compound	symmetry	theory	result
Ba₄SiP₄	P4̄3n, no. 218	HSE	calculated least direct gap 1.75 eV; calculated band gap with spin-orbit coupling 1.73 eV
CaAu2Bi	Amm2	r²SCAN	plasma frequency 5.46 eV; rms Fermi velocity 8.15 ×10⁵ m/s; resistivity times mean free path 14.1 ×10⁻¹⁶ Ω m²; lowest plasma frequency 4.90 eV; highest plasma frequency 6.02 eV; resistivity times mean free path along best axis 12.1 ×10⁻¹⁶ Ω m²